r2SCAN run on AuAgIn4 in P4/mmm, no. 123, neutral Ag vacancy (V_Ag), 24-site supercell finished: average outward displacement of the defect's nearest neighbors = -0.131 Å, maximum change in position of a host atom = 0.131 Å
r2SCAN run on ScZnSn in Pnma, no. 62, neutral Sn vacancy (V_Sn), 24-site supercell finished: average outward displacement of the defect's nearest neighbors = -0.353 Å, maximum change in position of a host atom = 1.103 Å
r2SCAN+D3(BJ) run on In2Bi2Se5 in P-3m1, no. 164, neutral antisite In on the Se sublattice (In_Se) (next to 3 Bi and 3 In), 36-site supercell finished: average outward displacement of the defect's nearest neighbors = -0.009 Å, maximum change in position of a host atom = 0.155 Å
PBEsol run on cuprous chromite in Cmcm, no. 63, neutral Cr vacancy (V_Cr), 32-site supercell finished: average outward displacement of the defect's nearest neighbors = 0.124 Å, maximum change in position of a host atom = 0.184 Å
r2SCAN run on BaCa3Pd in I4mm, neutral Pd vacancy, 25-atom cell finished: average outward displacement of the defect's nearest neighbors = 0.034 Å, maximum change in position of a host atom = 0.065 Å
r2SCAN run on LaY3As4 in Cmmm, neutral Y-on-La antisite, 32-atom cell finished: average outward displacement of the defect's nearest neighbors = -0.067 Å, maximum change in position of a host atom = 0.070 Å
r2SCAN run on Ba2BiNbO6 in R3, no. 146, neutral Ba vacancy (V_Ba) (site 2 of 2), 30-site supercell finished: average outward displacement of the defect's nearest neighbors = 0.226 Å, maximum change in position of a host atom = 0.656 Å
r2SCAN run on PbGeP2O8 in C2/c, no. 15, neutral Ge vacancy (V_Ge), 48-site supercell finished: average outward displacement of the defect's nearest neighbors = 0.247 Å, maximum change in position of a host atom = 0.517 Å
r2SCAN run on Hf4BC3 in Pm-3m, no. 221, neutral Hf vacancy (V_Hf) (next to 6 C), 32-site supercell finished: average outward displacement of the defect's nearest neighbors = 0.113 Å, maximum change in position of a host atom = 0.113 Å
r2SCAN run on Mg14CrGa in P-6m2, neutral Cr-on-Mg antisite (next to 1 Cr, 1 Ga and 10 Mg), 32-atom cell finished: average outward displacement of the defect's nearest neighbors = -0.024 Å, maximum change in position of a host atom = 0.103 Å
r2SCAN run on Pb2Sn8Se5Te5 in P1, no. 1, neutral antisite Sn on the Pb sublattice (Sn_Pb) (next to 6 Se), 40-site supercell finished: average outward displacement of the defect's nearest neighbors = -0.032 Å, maximum change in position of a host atom = 0.097 Å
r2SCAN run on Ag2ZnGeTe4 in I-42m, no. 121, neutral Zn vacancy (V_Zn), 32-site supercell finished: average outward displacement of the defect's nearest neighbors = -0.185 Å, maximum change in position of a host atom = 0.196 Å
r2SCAN run on MoSiC2 in R3m, no. 160, neutral antisite C on the Mo sublattice (C_Mo), 28-site supercell finished: average outward displacement of the defect's nearest neighbors = -0.215 Å, maximum change in position of a host atom = 0.341 Å
r2SCAN run on Mg2Sc2Pd in I4/mmm, no. 139, neutral antisite Sc on the Pd sublattice (Sc_Pd), 25-site supercell finished: average outward displacement of the defect's nearest neighbors = 0.167 Å, maximum change in position of a host atom = 0.230 Å
r2SCAN+D3(BJ) run on NbWS3Te in Pm, no. 6, neutral antisite Nb on the W sublattice (Nb_W), 36-site supercell finished: average outward displacement of the defect's nearest neighbors = 0.046 Å, maximum change in position of a host atom = 0.072 Å
r2SCAN run on Co3Ni4Al7 in Pm, no. 6, neutral Al vacancy (V_Al) (site 1 of 7), 28-site supercell finished: average outward displacement of the defect's nearest neighbors = -0.026 Å, maximum change in position of a host atom = 0.059 Å
r2SCAN run on pseudo-hollandite TlCr5S8, neutral Cr vacancy (V_Cr) (site 1 of 3), 28-site supercell (remark: not the ground state) finished: average outward displacement of the defect's nearest neighbors = 0.069 Å, maximum change in position of a host atom = 0.494 Å
r2SCAN run on W2Al5 in P4/mbm, no. 127, neutral W vacancy (V_W), 42-site supercell finished: average outward displacement of the defect's nearest neighbors = -0.011 Å, maximum change in position of a host atom = 0.062 Å
r2SCAN run on Ta4NbW11 in P-4m2, no. 115, neutral Ta vacancy (V_Ta) (next to 8 W), 32-site supercell finished: average outward displacement of the defect's nearest neighbors = -0.053 Å, maximum change in position of a host atom = 0.061 Å
r2SCAN run on Ga4As3Sb in I-42m, no. 121, neutral antisite Ga on the Sb sublattice (Ga_Sb), 32-site supercell finished: average outward displacement of the defect's nearest neighbors = -0.109 Å, maximum change in position of a host atom = 0.109 Å
r2SCAN run on cubic aluminum arsenide, neutral antisite Al on the As sublattice (Al_As), 54-site supercell finished: average outward displacement of the defect's nearest neighbors = 0.096 Å, maximum change in position of a host atom = 0.096 Å
r2SCAN run on In5AlAs6 in P3m1, no. 156, neutral antisite Al on the As sublattice (Al_As) (site 4 of 6), 36-site supercell finished: average outward displacement of the defect's nearest neighbors = 0.016 Å, maximum change in position of a host atom = 0.076 Å
PBEsol run on Au6ZnGa in C2/m, no. 12, neutral Zn vacancy (V_Zn), 32-site supercell finished: average outward displacement of the defect's nearest neighbors = -0.052 Å, maximum change in position of a host atom = 0.112 Å
r2SCAN run on MoFeRhNi in I-4m2, neutral Fe vacancy, 36-atom cell finished: average outward displacement of the defect's nearest neighbors = -0.032 Å, maximum change in position of a host atom = 0.086 Å